At the r2SCAN meta-GGA level, the (11-20) surface of LaAuAs [P3m1] (6.6 Å film) (remark: doubtful: it includes the strain energy of another functional's geometry) shows a surface energy per unit area of 0.87 J/m².

According to DFT-LDA, the (10-10) surface of Cs2ScCoBr6 [P-3m1] (t_film = 19.7 Å) (remark: doubtful: it includes the strain energy of another functional's geometry) has a surface energy per unit area of 0.16 J/m².

At the DFT-LDA level, the (100) surface of Ru2CuAl3 [P4/nmm] (6.3 Å film) (remark: doubtful: it includes the strain energy of another functional's geometry) shows a surface energy per unit area of 2.29 J/m².

According to PET-MAD-S 1.6 (machine-learned potential), the (11-20) surface of NbMoRuC [P-6m2] (t_film = 7.5 Å) has a surface energy per unit area of 2.75 J/m².